First-principles data

- MgAs2P2 (P21/c, no. 14): r2SCANh strong optical absorption onset E_onset at 10 μm⁻¹ 2.379 eV, spectral reflectance at 589 nm 32.09 %, index of refraction at 589 nm 3.599, k at 589 nm 0.221, index of refraction at 193 nm 2.227, k at 193 nm 2.666
- Cs2AsF5 (100) (I4mm, no. 107), 13.2 Å thick layer: DFT (PBEsol) electron affinity 1.65 eV
- Al2BaS4 (P4/nbm, no. 125), neutral Al self-interstitial, 28 atoms per supercell: r2SCAN meta-GGA (remark: doubtful: two programs disagree under PBEsol) largest single-site spin moment (m_max) 0.401 μ_B
- NiIrY2 (Fm-3m, no. 225), Ca incorporated on the Y sublattice, 1 out of 16: BEEF-vdW density of states within about 0.4 eV of the Fermi energy 0.529 states/eV per atom
- chalcopyrite AlCuSe2, Ir incorporated on the Al sublattice, 1 out of 10: DFT-LDA (remark: doubtful) calculated largest energy gap near the Fermi level 0.437 eV; vs lab value: undoped AlCuSe2 (chalcopyrite, I-42d): band gap = 2.71 eV
- Hf2PtAu (P21/m), (010) surface, 8.7 Å film: HSE06 hybrid DFT calculated band gap 0.00 eV
- ordered Ba0.25Sr0.75S (110) (P4/mmm, no. 123), 12.2 Å thick layer: HISS electron affinity 1.55 eV
- Al2InNP2 (100) (Imm2, no. 44), 5.6 Å thick layer: SG4 (remark: doubtful: it includes the strain energy of another functional's geometry) surface energy 1.04 J/m^2
- Sc5HfZn6, (010) film, about 14 Å thick ({110} on the underlying cubic axes), with Lu for the outermost Sc: HSE06 hybrid DFT density of states within about 0.2 eV of the Fermi energy 0.720 states/eV per atom
- RhTiAs, (110)-oriented film, film thickness ~8 Å, plane indexed on the ordered lattice, P replacing the outermost As atoms: HSE06 hybrid DFT calculated band gap 0.56 eV
- Cd2GePbAs4 (Fmm2): HSE06 hybrid DFT density of states within about 0.4 eV of the Fermi energy 0.125 states/eV per atom
- Bi2Ba5O2 (C2/m, no. 12): HSE06 hybrid DFT calculated lowest direct band-gap energy E_dir 1.461 eV
- ZnTe (110) (F-43m, no. 216), 17.1 Å thick layer: LAK electron affinity 3.15 eV; vs lab value: ZnTe (cubic, F-43m): electron affinity = 3.5 eV
- Ni3Pt4Co2 (C2/m, no. 12): HISS density of states within about 0.2 eV of the Fermi energy 0.274 states/eV per atom, spin polarization near E_F -15.50 %, largest single-site spin moment (m_max) 2.387 μ_B
- WTaC2, (11-20)-oriented film, t ≈ 7 Å, outermost Ta atoms replaced with Nb: DFT (PBEsol) average nearest-neighbor distance ⟨d_NN⟩ 2.111 Å, vertical distance between the top and bottom atoms 5.914 Å, nearest-neighbor distance between a substituted site and the rest of the film 2.048 Å
- Ga2Cs2As2O (110) (C2/m, no. 12), 3.8 Å thick layer: HISS+SOC electron affinity 1.40 eV
- FeMn5 (P-6m2, no. 187): MEAM (force field) Voigt–Reuss–Hill shear modulus 22.80 GPa, E_VRH 64.76 GPa, highest zone-center phonon frequency of the computed cell 237.4 cm^-1, mixing energy relative to Fe and Mn in the P6/mmm structure 0.218 meV/atom, ν_H 0.420, polycrystalline longitudinal sound velocity 4.755 km/s
- kotulskite (PdTe) (P63/mmc, no. 194): HISS density of states within about 0.4 eV of the Fermi energy 0.392 states/eV per atom
- SnAg2SbTe4 (P2/m, no. 10), Mn incorporated on the Sb sublattice, 1 out of 4: HSE06 hybrid DFT total spin moment per cell 4.412 μ_B, largest single-site spin moment (m_max) 4.642 μ_B
- MoRu3Ni4 (Cm), neutral B interstitial, 24-atom cell: HSE06 hybrid DFT (remark: doubtful: the average over energy may be far from the value at the Fermi level itself, and can even change the other way) density of states within about 0.4 eV of the Fermi energy 0.745 states/eV per atom
- RuTi3 (010) (Immm, no. 71), 8.9 Å thick layer: HSE06 hybrid DFT density of states within about 0.2 eV of the Fermi energy 0.661 states/eV per atom
- Y5Rh2Au (Fmmm), In substituting for Au, 1 in 4: r2SCAN+SOC density of states within about 0.4 eV of the Fermi energy 0.821 states/eV per atom
- Al3MgSr (I-4m2, no. 119), neutral Mg self-interstitial, 45-atom supercell, referenced to the pure elements: HSE06 hybrid DFT (remark: doubtful: it includes the strain energy of another functional's geometry) defect formation energy 1.99 eV
- Pd3PtFe12 (Im-3m, no. 229), Cu incorporated on the Pd sublattice, 1 out of 6: PET-OMat-S (machine-learned potential) substitution energy 0.34 eV